{"formula": "Ag1 Cu4 Ir3", "sg": "Cm", "case": "+1% biaxial strain parallel to (001), zero out-of-plane strain", "xc": "GAM", "calculated band gap [eV]": 0.00}
{"formula": "Mo4 S1 Se3 Te4", "sg": "Cm", "case": "at 4 GPa", "xc": "PBE0@PBE", "calculated band gap [eV]": 1.39}
{"formula": "M-Nb2O5", "case": "+2% uniaxial deformation along [110], cell otherwise fixed", "xc": "r2SCAN meta-GGA", "calculated band gap [eV]": 2.16, "measured": "Nb2O5 (phase not stated): band gap = 3.4 eV (n-type)"}
{"formula": "YPd2Sn2", "sg": "I4/mmm", "case": "on the lattice of YPd2Ge2", "xc": "r2SCAN meta-GGA", "calculated band gap [eV]": 0.00}
{"formula": "InGa6P4Sb3", "sg": "Cm", "case": "+0.5% uniaxial strain along [010]", "xc": "r2SCANh", "calculated band gap [eV]": 0.85}
{"formula": "PdAl2", "sg": "Fm-3m", "case": "at 4 GPa", "xc": "HISS+SOC", "calculated band gap [eV]": 0.00}
{"formula": "C4H2N4S4", "sg": "C2/c", "case": "at 1.5 GPa", "xc": "HSE06+D3", "calculated band gap [eV]": 4.38}
{"formula": "Ag1 C2 Li1", "sg": "P-6m2", "case": "ε_biax = -3% in the (0001) plane", "xc": "HSE12", "calculated band gap [eV]": 2.49}
{"formula": "C3H9ISn", "sg": "P21/m", "case": "at 1.5 GPa", "xc": "DFT-LDA", "calculated band gap [eV]": 3.14}
{"formula": "Se2 Sn1", "sg": "R-3m", "xc": "HSE06+D3(BJ)", "calculated band gap [eV]": 0.99, "measured": "Se2 Sn1 (P-3m1): band gap = 1.02 eV"}
{"formula": "B2 O7 Pb2 Si1", "sg": "P-421m", "xc": "vdW-DF3-opt2", "calculated band gap [eV]": 2.92}
{"formula": "Se5 Te1 Zr3", "sg": "R3", "case": "ε_biax = -3% in the (0001) plane", "xc": "SCAN", "calculated band gap [eV]": 0.00}
{"formula": "Ba2SrCaSe3S", "sg": "C2/m", "case": "C2/m order with 50% unlike pairs", "xc": "HSE06 hybrid DFT", "calculated band gap [eV]": 2.87}
{"formula": "AuHg2InS4", "sg": "Pmn21", "xc": "LMBJ", "calculated band gap [eV]": 1.52}
{"formula": "Cd2Mg6S5Te3", "sg": "P3m1", "case": "-1% biaxial strain in the (0001) plane", "xc": "HSE06 hybrid DFT", "calculated band gap [eV]": 1.31}
{"formula": "InAsO4", "sg": "C2221", "xc": "r2SCAN meta-GGA", "calculated band gap [eV]": 2.96}